Simulation summary

formula; space group; case; method; remark; result
ScMnSi; P4/nmm, No. 129; (100) slab, 3.7-Å-thick slab; PBEsol; -; "density of states N(E) averaged over approximately E_F ± 0.2 eV 0.642 states/eV per atom; spin polarisation near the Fermi level -46.61 %; largest local spin magnetic moment μ_spin 1.939 μB"
ScTi₄Ir₅; P4/mmm, No. 123; (110) slab, 8.3-Å-thick slab; r²SCAN; doubtful; density of states N(E) averaged over approximately E_F ± 0.2 eV 0.653 states/eV per atom
LaNiBN; P4/nmm; -; r²SCAN; -; density of states N(E) averaged over approximately E_F ± 0.2 eV 0.411 states/eV per atom
AuCuIn4; P4/mmm; (101) surface, 7.4 Å film; EV93; doubtful; density of states N(E) averaged over approximately E_F ± 0.2 eV 0.489 states/eV per atom
Sr₂Ni₃; P3̄m1, No. 164; (112̄0) slab, 8.1-Å-thick slab; HSE06; -; density of states N(E) averaged over approximately E_F ± 0.2 eV 0.579 states/eV per atom
Ca₅Zn₄Ga; P4/mmm, No. 123; (110) slab, 10.2-Å-thick slab; HSE06; -; density of states N(E) averaged over approximately E_F ± 0.2 eV 0.520 states/eV per atom
Ni₂SnSb; -; thin film exposing the (010) face, thickness ≈ 10 Å, indices referred to the ordered cell, In substituted for the outermost Sn; PBEsol; -; density of states N(E) averaged over approximately E_F ± 0.2 eV 0.486 states/eV per atom
FeNi5Ga2; I4/mmm; (100) surface, 7.3 Å film; HSE06; -; "density of states N(E) averaged over approximately E_F ± 0.2 eV 0.292 states/eV per atom; spin polarisation near the Fermi level 19.42 %; largest local spin magnetic moment μ_spin 3.462 μB"
ScNiCu; I4mm, No. 107; (110) slab, 4.5-Å-thick slab; r²SCAN; doubtful; density of states N(E) averaged over approximately E_F ± 0.2 eV 0.513 states/eV per atom
Ba₂ScO₄; I4/mmm, No. 139; (100) slab, 6.2-Å-thick slab; HSE06; -; density of states N(E) averaged over approximately E_F ± 0.2 eV 0.740 states/eV per atom
Pt₅AgZn₆; Cmmm, No. 65; (010) slab, 6.0-Å-thick slab; r²SCAN+SOC; -; density of states N(E) averaged over approximately E_F ± 0.2 eV 0.306 states/eV per atom
Zr₄Sb₂AsP; P3̄m1, No. 164; (112̄0) slab, 3.8-Å-thick slab; HSE06; -; density of states N(E) averaged over approximately E_F ± 0.2 eV 0.381 states/eV per atom
RhAl3; P63/mmc; (0001) surface, 11.6 Å film; r²SCAN; -; density of states N(E) averaged over approximately E_F ± 0.2 eV 0.508 states/eV per atom
CuNb₂O₆; -; thin film exposing the (100) face, thickness ≈ 11 Å, indices referred to the ordered cell, Se substituted for the outermost O; HSE06; -; "density of states N(E) averaged over approximately E_F ± 0.2 eV 0.099 states/eV per atom; spin polarisation near the Fermi level -14.47 %; largest local spin magnetic moment μ_spin 0.756 μB"
Ca₂MgRh₂; P4/mbm, No. 127; (100) slab, 6.9-Å-thick slab; PBEsol; -; density of states N(E) averaged over approximately E_F ± 0.2 eV 0.534 states/eV per atom
TaNiSi; R3̄m, No. 166; (112̄0) slab, 3.9-Å-thick slab; PBEsol; -; density of states N(E) averaged over approximately E_F ± 0.2 eV 0.980 states/eV per atom
BaTiPt; P4/nmm, No. 129; -; r²SCAN+SOC; -; density of states N(E) averaged over approximately E_F ± 0.2 eV 1.146 states/eV per atom
Ag₄SnSe₅; -; thin film exposing the (001) face, ≈8 Å thick, Sn → Zr substitution at the outermost Sn sites; r²SCAN; doubtful; density of states N(E) averaged over approximately E_F ± 0.2 eV 0.474 states/eV per atom
Mg₃RhCu₂; P3̄m1, No. 164; -; HSE06; -; density of states N(E) averaged over approximately E_F ± 0.2 eV 0.319 states/eV per atom
CaSn₄Se₆; -; thin film exposing the (100) face, ≈9-Å-thick layer, indices in the ordered crystal's lattice basis; r²SCAN; -; density of states N(E) averaged over approximately E_F ± 0.2 eV 0.350 states/eV per atom
BaIrRhP₂; I4̄m2, No. 119; -; BLYP; -; density of states N(E) averaged over approximately E_F ± 0.2 eV 0.564 states/eV per atom
Zr4AlC2Sb; P-6m2; (11-20) surface, 5.0 Å film; PBEsol; -; density of states N(E) averaged over approximately E_F ± 0.2 eV 0.659 states/eV per atom
YZrZn2; -; (110) film, about 7 Å thick (on the ordered crystal's own axes), with La for the outermost Y; PBEsol; -; density of states N(E) averaged over approximately E_F ± 0.2 eV 1.107 states/eV per atom
La₂Sb; Pnma, No. 62; (001) slab, 10.5-Å-thick slab; PBEsol; -; density of states N(E) averaged over approximately E_F ± 0.2 eV 1.263 states/eV per atom